Simulation summary

formula & symmetry & system & theory & remark & result \\
\hline
tetragonal P42/nmc Hf$_{0.75}$Zr$_{0.25}$O$_2$ with Ti substituting 6.25% of the cations & - & stress-free, one quasi-random Hf23Zr7Ti2O64 cell & r2SCAN+rVV10 & this method missed its lab check; the tetragonal cell is distorted, and is tetragonal only on average; the cell is held, and may deform if free; linear only in small fields & tr(ε^S)/3 (static, relative) 54.1; minimum principal value of the static relative permittivity tensor at fixed strain 18.8; intermediate principal static κ at fixed strain 59.8; largest eigenvalue of the static dielectric tensor at fixed strain 83.7 \\
reactant complex of the gas-phase abstraction Cu(Me-amd) + NH2 → Cu(CH3NC(CH3)NCH2) + NH3 & - & doublet; Me-amd: N,N'-dimethylacetamidinate & r2SCAN-D4//ωB97X-D3(BJ) & not checked against measurements & 298 K enthalpy referenced to the isolated reactants -270.9 kJ mol⁻¹ \\
TaP & I4$_1$md & freestanding 1.14-nm-thick (001)-oriented thin film, 8 atomic layers, unlike faces with the top one Ta-terminated, with 9 N atoms/nm² adsorbed in an ordered layer on the top face, 300 K, current along the less conductive in-plane <100> axis & PBEsol + non-self-consistent spin-orbit coupling on rescaled r2SCAN geometries & not checked against measurements & ballistic electrical conductance per unit transverse length 5.00 G₀/nm; G$_{ballistic}$/A 0.342 ×10¹⁵ S/m²; ballistic G/A as a fraction of the bulk value 9.57; ratio of electrical conductivity to that of the bulk for a common constant relaxation time 8.20 \\
a single Mo adatom on Al(111) under 1.5% of biaxial tension & - & - & transition-state theory on RPBE with r2SCAN+rVV10's prefactor & not checked against measurements; functionals disagree on its spin & site-to-site jump frequency per path along the easiest direction at 25 °C 200000 s⁻¹; site-to-site jump frequency per path along the easiest direction at 100 °C 5.8e+06 s⁻¹; site-to-site jump frequency per path along the easiest direction at 250 °C 2.6e+08 s⁻¹; site-to-site jump frequency per path along the easiest direction at 400 °C 2.2e+09 s⁻¹ \\